scalar-relativistic r2SCAN predicts that an isolated neutral B–K atom pair (lowest electronic state found) has an ε_HOMO(R = 0.07 Å) of -3.57 eV, an ε_HOMO(R = 0.1 Å) of -3.42 eV, an ε_HOMO(R = 0.125 Å) of -3.38 eV, an ε_HOMO(R = 0.15 Å) of -3.41 eV, an ε_HOMO(R = 0.2 Å) of -3.45 eV and an ε_HOMO(R = 0.25 Å) of -2.51 eV.
scalar-relativistic r2SCAN gives an isolated pair of neutral C and Os atoms (lowest electronic state found) an ε_HOMO(R = 0.5 Å) of -4.25 eV, an ε_HOMO(R = 0.6 Å) of -4.28 eV, an ε_HOMO(R = 0.7 Å) of -4.34 eV, an ε_HOMO(R = 0.8 Å) of -4.00 eV, an ε_HOMO(R = 0.9 Å) of -3.69 eV and an ε_HOMO(R = 1 Å) of -3.46 eV.
scalar-relativistic r2SCAN gives an isolated neutral Fe–W atom pair (lowest electronic state found) an ε_HOMO(R = 1.3 Å) of -3.64 eV, an ε_HOMO(R = 1.4 Å) of -3.69 eV, an ε_HOMO(R = 1.5 Å) of -3.75 eV, an ε_HOMO(R = 1.6 Å) of -3.82 eV, an ε_HOMO(R = 1.8 Å) of -3.87 eV and an ε_HOMO(R = 2 Å) of -3.86 eV.
scalar-relativistic r2SCAN predicts that an isolated Xe⁰–Xe⁰ atom pair (lowest electronic state found) has an ε_HOMO(R = 2.4 Å) of -4.63 eV, an ε_HOMO(R = 2.6 Å) of -5.54 eV, an ε_HOMO(R = 2.8 Å) of -6.28 eV, an ε_HOMO(R = 3 Å) of -6.85 eV, an ε_HOMO(R = 3.25 Å) of -7.39 eV and an ε_HOMO(R = 3.5 Å) of -7.76 eV.
scalar-relativistic r2SCAN gives an isolated neutral Ar–Hf atom pair (lowest electronic state found) an ε_HOMO(R = 0.7 Å) of -4.00 eV, an ε_HOMO(R = 0.8 Å) of -4.14 eV, an ε_HOMO(R = 0.9 Å) of -4.26 eV, an ε_HOMO(R = 1 Å) of -3.88 eV, an ε_HOMO(R = 1.1 Å) of -4.06 eV and an ε_HOMO(R = 1.2 Å) of -3.76 eV.
scalar-relativistic r2SCAN gives an isolated neutral Co–Hg atom pair (lowest electronic state found) an ε_HOMO(R = 0.35 Å) of -1.80 eV, an ε_HOMO(R = 0.4 Å) of -2.34 eV, an ε_HOMO(R = 0.45 Å) of -3.00 eV, an ε_HOMO(R = 0.5 Å) of -4.57 eV, an ε_HOMO(R = 0.6 Å) of -5.54 eV and an ε_HOMO(R = 0.7 Å) of -5.12 eV.
scalar-relativistic r2SCAN gives an isolated neutral Ar–Os atom pair (lowest electronic state found) an ε_HOMO(R = 1.3 Å) of -5.11 eV, an ε_HOMO(R = 1.4 Å) of -4.53 eV, an ε_HOMO(R = 1.5 Å) of -4.11 eV, an ε_HOMO(R = 1.6 Å) of -4.16 eV, an ε_HOMO(R = 1.8 Å) of -4.21 eV and an ε_HOMO(R = 2 Å) of -4.56 eV.
scalar-relativistic r2SCAN predicts that an isolated pair of neutral Mg and Si atoms (lowest electronic state found) has an ε_HOMO(R = 2.4 Å) of -4.68 eV.